DFT results

Crystal & Case & Functional & Remark & Result \\
\hline
amorphous oxide of In and Ga in the atomic ratio 2:1 & O atom (of a hydroxyl; neighbours In at 2.15 Å (which has 5 O), In at 2.18 Å (7 O), In at 2.32 Å (5 O); H at 1.006 Å; 1.01 Å from the defect) at interstitial H (charge -1; as a hydroxyl; nearest metals Ga at 2.4 Å, In at 2.5 Å, In at 2.7 Å, In at 2.7 Å and In at 2.8 Å) & HSE06 on r²SCAN geometries & such values missed their lab check; a learned potential made the glass; metals trap two of the electrons, and in HSE06 such forms are almost never as stable as charge +1 & C_Q(¹⁷O) -3.41 MHz; quadrupolar asymmetry parameter η$_Q$ 0.75 \\
amorphous oxide of In and Ga in the atomic ratio 3:1 & O atom (bonded to 3 In and 1 Ga at 1.88 to 2.30 Å), defect-free, melt-quenched sample 8 & HSE06 on r²SCAN geometries & such values missed their lab check; a learned potential made the glass & C_Q(¹⁷O) -2.45 MHz \\
non-crystalline In–Ga–Zn oxide with [In]:[Ga]:[Zn] = 5:1:6 & O atom (bonded to 1 In and 3 Zn; 2.95 Å from the defect) at an O vacancy holding one H (charge -1; as H on metal; the missing O was bonded to 1 In, 1 Ga and 2 Zn; nearest metals Ga at 1.5 Å, Zn at 1.9 Å, In at 2.0 Å, Zn at 2.7 Å and Zn at 2.8 Å) & r²SCAN & such values missed their lab check; a learned potential made the glass; it may ionize in a larger cell; metals trap two of the electrons, and in HSE06 such forms are almost never as stable as charge +1 & C_Q(¹⁷O) -0.69 MHz; quadrupolar asymmetry parameter η$_Q$ 0.73 \\
amorphous oxide of In and Zn in the atomic ratio 1:2 & O atom (of a hydroxyl; neighbours Zn at 1.96 Å (which has 4 O), Zn at 2.00 Å (5 O), In at 2.20 Å (6 O); H at 0.993 Å; 0.99 Å from the defect) at two interstitial H from a split H2 (charge 0; as one H on metal and a hydroxyl; the metals nearest to either H are Zn at 1.6 Å, Zn at 2.4 Å, Zn at 2.4 Å, Zn at 2.5 Å and In at 2.6 Å) & HSE06 on r²SCAN geometries & such values missed their lab check; a learned potential made the glass & C_Q(¹⁷O) -4.43 MHz; quadrupolar asymmetry parameter η$_Q$ 0.63 \\
amorphous oxide of In and Ga in the atomic ratio 1:2 & O atom (bonded to 1 In and 2 Ga at 1.83 to 2.29 Å), defect-free, melt-quenched sample 7 & HSE06 on r²SCAN geometries & such values missed their lab check; a learned potential made the glass & C_Q(¹⁷O) 6.46 MHz \\
amorphous oxide of Ga and Zn in the atomic ratio 5:1 & O atom (neighbours Ga at 1.83 Å (which has 4 O), Ga at 1.92 Å (4 O), Zn at 1.98 Å (4 O); 2.48 Å from the defect) at an O vacancy holding one H (charge +1; as H on metal; the missing O was bonded to 3 Ga; nearest metals Ga at 1.8 Å, Ga at 2.3 Å, Ga at 3.1 Å, Zn at 3.1 Å and Ga at 3.5 Å) & LAK on r²SCAN geometries & such values missed their lab check; a learned potential made the glass & C_Q(¹⁷O) 5.82 MHz; quadrupolar asymmetry parameter η$_Q$ 0.57 \\
amorphous In-Ga oxide (In:Ga = 1:1) & O atom (bonded to 1 In and 3 Ga at 1.94 to 2.18 Å), defect-free, quenched sample 6 & HSE06 on r²SCAN geometries & such values missed their lab check; a learned potential made the glass & C_Q(¹⁷O) 2.18 MHz \\
amorphous In-Ga-Zn oxide (In:Ga:Zn = 2:1:2) & O atom (bonded to 1 Ga and 2 Zn; to 1 In, 1 Ga and 2 Zn without the defect; 3.37 Å from the defect) at an O vacancy (charge 0; the missing O was bonded to 3 In and 1 Zn; nearest metals In at 1.7 Å, Zn at 1.8 Å, In at 2.1 Å, In at 2.6 Å and Zn at 3.5 Å) & r²SCAN & such values missed their lab check; a learned potential made the glass & C_Q(¹⁷O) 2.62 MHz; quadrupolar asymmetry parameter η$_Q$ 0.86 \\